Calculated properties

InGaZnO₄ (amorphous, low density, 5.24 g/cm³), O atom (bonded to 2 In and 2 Zn; 3.73 Å from the defect) at interstitial H (charge -1; as a hydroxyl; nearest metals In at 2.6 Å, Zn at 2.6 Å, Ga at 3.0 Å, Ga at 3.0 Å and Ga at 3.1 Å) by r²SCAN (remark: such values missed their lab check; a learned potential made the glass; metals trap two of the electrons, and in HSE06 such forms are almost never as stable as charge +1) => quadrupole coupling C_Q of ¹⁷O -3.54 MHz, field-gradient asymmetry η 0.23